trigonal Ga4Al2N3P3 in P3m1, no. 156 / PBEsol / atomic volume 15.3 Å³/atom
tetragonal LuScO2Br2 in P4mm, no. 99, (001)-plane biaxial strain: -1.2% / PBE+D3(BJ) / atomic volume 18.3 Å³/atom
rhombohedral InAlAsSb in R3m, no. 160, applied [0001]–[11-20] shear of +2.25% / PBEsol / mean nearest-neighbour distance 2.608 angstrom / min. Al–1NN distance 2.568 angstrom / distance from Al to its farthest first-shell neighbor 2.658 angstrom
GeSnO4 in P21 / PBE / avg. NN distance at the Sn site (4 neighbors) 1.981 angstrom
Pd3Ru2NiSi3 in Pm / SevenNet-l3i5 (machine-learned potential) (remark: without LO-TO splitting) / highest optical phonon frequency at Γ 385 cm-1
trigonal Mg4CdZnO6 (magnesium cadmium zinc oxide) in P-3m1, no. 164, ε_[11-20] = +2%, uniaxial / PBEsol / hole effective mass (harmonic mean over directions) 1.251 m_0 / strain energy 2.725 meV atom⁻¹ / uniaxial stress σ (positive in tension) 4.479 GPa
monoclinic MoMnN (molybdenum manganese nitride) in P2/c, no. 13 / PBE / near-Fermi-level density of states (DOS, window half-width ≈ 0.4 eV) 0.709 states/eV per atom / degree of spin polarisation around EF 6.34 % / highest spin magnetic moment among all atomic sites 2.249 μB / relative energy vs. I-4m2 ordering 0.194 meV atom⁻¹
orthorhombic Rb5Cl3Br2 in Immm, no. 71, (001)-plane biaxial strain: -0.5% / PBEsol / distance from Rb to its farthest first-shell neighbor 3.417 angstrom / (001) out-of-plane strain 0.415 %
spinel zinc gallate in Fd-3m, no. 227, ε_[111] = +2%, uniaxial / PBEsol / strain energy 3.210 meV atom⁻¹ / uniaxial stress σ (positive in tension) 5.675 GPa
monoclinic Ge5Si2C3 in Cm, no. 8, at 4 GPa / r²SCAN / distance from Ge to its farthest first-shell neighbor 2.825 angstrom / volume strain εV -3.354 %
cubic selenium in Pm-3m, no. 221 / LDA / near-Fermi-level density of states (DOS, window half-width ≈ 0.2 eV) 0.492 states/eV per atom / average vF 16.08 10⁵ m/s
orthorhombic Pb2BiTaO6 (lead bismuth tantalum oxide) in Amm2, no. 38, (001)-plane biaxial strain: -0.75% / PBE / average electron effective mass 0.52 m_0